At the DFT (r2SCAN) level, monoclinic Mg₃ZnMo₄O₁₆ (C2, monoclinic) shows a volume of 11 Å³/atom.

According to TASK, a sheet of AuGaTe2 (Ibam) (2 layers) has an electron affinity of 4.1 eV.

According to hybrid DFT (HSE06), a neutral missing Rh atom (v_Rh) (site 1 of 3) in monoclinic CaY₂Rh₉ (C2/m, monoclinic) (periodic cell with 36 atoms) has a density of states within about 0.4 eV of the Fermi level of 0.633 states/eV per atom.

At the PBEsol+D3(BJ) level, the (10-10) surface of Cs3ClBr2 (P-3m1) (8.7 Å film) shows an electron affinity of 1.1 eV.

According to DFT (PBEsol), a substitutional Pb impurity at the Al site (Pb_Al) in B2 IrAl (x_Pb = 12.5%) has a density of states within about 0.4 eV of the Fermi level of 0.563 states/eV per atom.

According to r2SCAN+D3(BJ)-ATM, a substitutional N impurity at the O site (N_O) in trigonal La₉Al₃O₂ (P3̄m1, trigonal) (1 in every 4 substituted) has a density of states within about 0.4 eV of the Fermi level of 0.833 states/eV per atom.

According to hybrid DFT (HSE06), a neutral missing N atom (v_N) (site 3 of 4) in monoclinic KCN₄HO₅ (Cc, monoclinic) (periodic cell with 24 atoms) (remark: doubtful) has a theoretical widest gap near the Fermi level of 3.185 eV.

At the DFT (PBEsol) level, a (110)-oriented film of SrCaSn (thickness ≈ 11 Å, Pb substituted for the outermost Ca) shows an electron affinity of 3.6 eV.

At the DFT (PBEsol) level, a (110) film of Ti4MnIr (about 8 Å thick, with Pt for the outermost Ir) shows a work function of 4.3 eV.

At the PET-MAD-S 1.6 (machine-learned potential) level, the (001) surface of Ta4InSe4S4 (F-43m) (10.4 Å film) shows a surface energy of 0.3 J/m2.

At the DFT (r2SCAN) level, Pd3Au2In2Sn (R3m) (remark: doubtful: it includes the strain energy of another functional's geometry) shows an energy of formation of -0.3 eV/atom.

At the BEEF-vdW level, a neutral Zn-on-Y antisite defect (Zn_Y) in tetragonal Y₂Pt₃ZnGa₄ (P4̄m2, tetragonal) (vs. pure elements, 30 atoms/cell) (remark: doubtful: it includes the strain energy of another functional's geometry) shows a defect formation energy of 3.0 eV.

At the BLYP level, trigonal LaIrSbO₆ (P312, trigonal) shows a density of states within about 0.4 eV of the Fermi level of 0.487 states/eV per atom, a spin polarisation near the Fermi level of -41.30 % and a largest spin moment on one atom of 0.593 μB.

According to hybrid DFT (HSE06), the (010) surface plane of monoclinic Na₂ZrSe₃ (C2/m, monoclinic) (12.0 Å thick film) has an ionization energy of 6.3 eV.

At the hybrid DFT (HSE06) level, the (101̄0) surface plane of trigonal PtAgBi₂ (P3̄m1, trigonal) (11.5 Å thick film) shows a work function of 4.1 eV.

At the PET-OMAD-S (machine-learned potential) level, monoclinic Sc₈Pt₄Cu₂ZnCd (P2/m, monoclinic) shows a transverse speed of sound in a polycrystal of 2.321 km/s and an elastic Debye temperature of 298.7 K.

At the vdW-DF-cx level, a neutral H interstitial in CaAu2 (Imma) (24-atom cell) shows a density of states within about 0.4 eV of the Fermi level of 0.327 states/eV per atom.

According to hybrid DFT (HSE06), the (100) surface plane of tetragonal SrMg₂InGe (I4mm, tetragonal) (6.8 Å thick film) has a work function of 3.4 eV.

At the vdW-DF2 level, monoclinic Tl₂TiCl₂Br₄ (C2/m, monoclinic) (remark: doubtful: it includes the strain energy of another functional's geometry) shows an energy of formation of -1.5 eV/atom.

At the MACE-MPA-0+D3(BJ) (machine-learned potential) level, the (010) surface plane of monoclinic Ga₂AlP₂Sb (Cm, monoclinic) (8.0 Å thick film) shows a surface energy of 0.8 J/m2.

At the OFR2 level, a substitutional Sb impurity at the vanadium site (Sb_V) in cubic VIr₃ (Pm3̄m, cubic) (1 in every 8 substituted) (remark: doubtful: it includes the strain energy of another functional's geometry) shows a substitution energy of 2.3 eV.

At the r2SCAN+SOC level, the (101̄1) surface plane of rhombohedral Pt₂Sn₅ (R3̄m, rhombohedral) (11.7 Å thick film) shows a theoretical band gap of 0.0 eV.

According to BEEF-vdW, KLiS (P63/mmc) has a volume of 24 Å³/atom.

At the rVV10 level, a sheet of GaSF (R3m) (2 layers) (remark: doubtful) shows an ionization energy of 4.1 eV.